Computed values

Task: estimate the DFT (r2SCAN) result for RbNiAs in P4/nmm.
Answer: ΔHf -0.39 eV/atom

Task: estimate the r2SCAN+rVV10 result for tetragonal Si2BP in I-42d, #122.
Answer: bulk elastic modulus 127 GPa

Q: What does DFT (r2SCAN) give for monoclinic ZrCu2Li2Se4 in C2/m, #12?
A: The modulus of rigidity (G) is 20 GPa and the elastic modulus (E) is 52 GPa.

Task: estimate the diffusion Monte Carlo on cohesion (with LDA's fixed nodes) result for rhombohedral H3OI in R3m, #160.
Answer: E_coh (DMC) 2.90 eV/atom

Task: estimate the DFT (r2SCAN) result for orthorhombic Be2MgSe3 in Cmc2_1, #36.
Answer: ΔHf -1.08 eV/atom

Task: estimate the DFT (r2SCAN) result for orthorhombic Fe5Mn3 (221) in Cmmm, #65.
Answer: work function Φ 4.60 eV

Task: estimate the G0W0 with spin-orbit coupling result for monoclinic Ga2Sc4O9 in P2_1/c, #14.
Answer: computed Eg 6.06 eV

Q: What does DFT (r2SCAN) give for perovskite TcCaO3?
A: The bulk elastic modulus is 190 GPa.

Task: estimate the r2SCAN+rVV10 result for the (01-3) surface plane of triclinic antimony thiophosphate (SbPS4) in P-1, #2.
Answer: surface energy 0.13 J/m^2

Q: What does hybrid DFT (HSE06) give for monoclinic LuSb3O9 in P2_1/m, #11?
A: The computed direct band gap is 3.38 eV.

Q: What does DFT (r2SCAN) give for cubic Ga3Mn in Pm-3m, #221?
A: The density is 6.97 g/cm^3, the decomposition energy (negative if stable) is 121 meV/atom, the atomisation energy per atom is 2.97 eV/atom and the Fermi-level density of states is 0.43 per eV per atom.

Q: What does DFT (r2SCAN) give for the (100) surface of Sr3InP3 in Pnma?
A: The ionization potential is 3.09 eV.